{"compound": "K₄Ti₂NH₂OF₁₅", "space_group": "P1", "method": "derived from DFT (r2SCAN)", "energy gap Eg of the r²SCAN calculation used as input to G₀W₀ [eV]": 3.22}